* amorphous SiO2 surface model (OH coverage = 4.1 nm⁻²), band of the Si-O stretch of OH bonded to Si (mixed with the motion of the slab's own bonds; 4 modes per cell) at the reacting site before the step O-H* + SiMe3(OMe) → O-SiMe2(OMe)* + CH4, 1.5 nm² surface cell: rev-vdW-DF2 (remark: not checked against measurements; one small patch, and a learned potential made the glass) per-cell infrared absorption intensity for light polarized normal to the surface 220 km/mol